First-principles data

We ran r2SCAN meta-GGA on a Ga atom (bonded to 5 O; 3.79 Å from the defect) at an O vacancy (charge 0; the missing O was bonded to 1 In, 2 Ga and 1 Zn; nearest metals In at 1.4 Å, Ga at 1.8 Å, Zn at 2.5 Å, Ga at 2.5 Å and Ga at 3.5 Å) in amorphous In-Ga-Zn oxide (In:Ga:Zn = 1:2:1) (remark: such values missed their lab check; a learned potential made the glass) and found that its gallium-71 quadrupolar coupling C_Q is -10.0 MHz and its asymmetry parameter η of the electric field gradient tensor is 0.51.
We ran PBEsol ΔSCF on r²SCAN+rVV10 geometries on a Cl atom (bonded to Si, and to In of the surface) of intact adsorbed Si2Cl6 on amorphous InGaZnO4 with 6.9 OH groups/nm² (coverage 0.86 per nm²) (remark: not checked against measurements; one small patch, and a learned potential made the glass; the surface is metastable, as it has a lower form; at best metastable, as a reacted form is lower; a bond of the surface opens) and found that its Cl 2p3/2 binding energy shift relative to Cl bonded to Si in gas-phase Si2Cl6 is -1.88 eV.
We ran r²SCAN+rVV10 on a C atom (in C3H9Si; bonded to 3 H and Si, and to Mo of the surface; one of 2 alike) of reacted SiMe3Cl (split into C3H9Si (on Mo) and Cl (on Mo)) on adsorbate-free Mo(110) (coverage 0.89 per nm²) (remark: other products may be lower) and found that its smallest bond length d(C–H) is 1.09 Å, its max. C-H bond distance is 1.13 Å, its d_C-Si is 1.92 Å, its adsorbate–substrate bond distance d(C–Mo) is 2.62 Å and its height relative to the topmost heavy atom of the surface before adsorption is 2.7 Å.
We ran B2GP-PLYP-D3(BJ)//ωB97X-D3(BJ) on the gas-phase dissociative electron attachment e⁻ + ZnMe(NHMe) → ZnMe⁻ + NHMe (remark: not checked against measurements) and found that its 0 K thermochemical threshold energy is 2.48 eV.
We ran r²SCAN+rVV10 on the reaction Ru(EtCp)2 → C14H17Ru* + H* (by C-H scission; Ru(EtCp)2 = bis(ethylcyclopentadienyl)ruthenium) at a full inhibitor layer of 1,3-dimethylimidazol-2-ylidene (bound by IMe → C5H7N2* + ½ H2; 3.8 per nm²), less one molecule per cell, on clean ruthenium (0001) surface (1.57 nm² cell) and found that its r‡(C–H) for the reacting atoms is 1.49 Å, its r‡(H–Ru) for the reacting atoms is 1.69 Å and its r‡(C–Ru) for the reacting atoms is 2.20 Å.
We ran ωB97M(2)//PBE0-D3(BJ) on the gas-phase reaction MoCl5(SMe) → MoCl5 + SMe (remark: not checked against measurements; the program warned about an electronic state) and found that its BDE_298 is 87.9 kJ/mol.
We ran HSE06 hybrid DFT on polar orthorhombic (Pca21) ZrO2 with Mg on 6.25% of the cation sites and compensating vacancies on 3.12% of the O sites (stress-free, one quasi-random Zr30Mg2O62 cell) (remark: not checked against measurements) and found that its a lattice parameter is 5.241 Å, its b-axis lattice parameter is 5.062 Å and its lattice parameter c is 5.094 Å.
When aluminum-site ruthenium in Al3 Zr1 [I4/mmm] (the 4e Al site, D023 structure) is calculated with r2SCAN meta-GGA, the relaxation volume V_rel calculated with a supercell of 200 lattice sites is -2.0 Å^3, the minimum interatomic distance between the defect atom and Al is 2.83 Å and the Bader charge on the Ru point-defect atom is -1.86 e.
We ran PBE0-D3(BJ)//ωB97X-D3(BJ) on the gas-phase dissociative electron attachment e⁻ + PhPO3H2 → Ph + PO(OH)2⁻ (parent molecule: phenylphosphonic acid) (remark: not checked against measurements) and found that its 0 K thermochemical threshold energy is 2.00 eV.
We ran ωB97M-V//r²SCAN+rVV10 on the reaction PhCOOH → C7H5O2* + H* (by O-H scission, opening one of the surface's Si-O bonds; PhCOOH = benzoic acid) on amorphous SiO2 with 4.1 OH/nm² (1.45 nm² cell) (remark: not checked against measurements; one patch of a glass that a learned potential made; the slab has a lower form) and found that its ΔE_rxn (separated reactants → adsorbed products) is -0.54 eV.
We ran rev-vdW-DF2 on an adsorbed sulfur atom on freestanding single-layer MoS2 (2H phase) under a biaxial tensile strain of 2% (remark: not checked against measurements) and found that its neutral formation energy referenced to α-S is 1.01 eV, its formation energy of the neutral defect under Mo-rich conditions is 2.33 eV and its formation energy of the neutral defect under S-rich conditions is 1.01 eV.
When phosphorus-site selenium in In1 P1 is calculated with r²SCAN+rVV10, the Bader charge of the Se atom in charge state +1 is -0.87 e.